Computed values

BEEF-vdW predicts that substitutional Sn on the In site (Sn<sub>In</sub>) in Pd<sub>3</sub>Cu<sub>3</sub>In<sub>2</sub> in #47 (on 1 of 8 sublattice sites) has a density of states within about 0.4 eV of the Fermi energy of 0.361 states/eV per atom.

vdW-DF-C09 predicts that Ta<sub>2</sub>Nb<sub>2</sub>SeS<sub>11</sub> in #6 has a density of states within about 0.4 eV of the Fermi energy of 0.192 states/eV per atom.